* monoclinic HfO2 (P21/c), selenium at the oxygen position, O sublattice position coordinated by 3 Hf atoms, mean separation 2.08 Å, total spin magnetization 1 μB (charge state +1), 0 μB (charge state 0): HISS (remark: it has rearranged away from the named sites; one charge is never the lowest (negative U); such barriers missed their lab check, and real ones can be far lower) classical electron-capture energy barrier from the crossing of the configuration-coordinate curves, initial charge +1 1.19 eV, Marcus electron-capture barrier, q = +1 1.69 eV